Computed values

When Mg3Zn8In (space group P3m1) is calculated with r²SCAN, the resistivity–mean free path product along the worst axis is 13.8 ×10⁻¹⁶ Ω m².
When RhCuSn4 (space group I41/amd) is calculated with r²SCAN, the resistivity–mean free path product along the worst axis is 16.2 ×10⁻¹⁶ Ω m².